- natively oxidized Cu (modeled by Cu$_{2}$O(100), 5.6 μ-OH/nm²) vs amorphous SiO$_{2}$ (4.1 OH/nm²), initial uptake of tricarbonyl(trimethylenemethane)ruthenium after the inhibitor butylphosphonic acid (100 Pa; a layer with a one-molecule gap in each cell wherever it stays), at 10 Pa precursor: transition-state theory on optB88-vdW//r2SCAN+rVV10 (no better than guessing on published processes) (remark: r2SCAN+rVV10 missed its lab check on sticking probabilities; first steps on ideal surfaces, not a film's selectivity; one patch of a glass that a learned potential made; the reference surface relaxed to a lower form; the slab has a lower form; this approach missed its lab check on selectivity; uptake on SiO2 may be too high; uptake on oxidised Cu is rough) log10 of the uptake rate on oxidised Cu over that on SiO$_{2}$ at 150 °C -30.0, log10 of the uptake rate on oxidised Cu over that on SiO$_{2}$ at 250 °C -24.2, log10 of the uptake rate on oxidised Cu over that on SiO$_{2}$ at 350 °C -20.2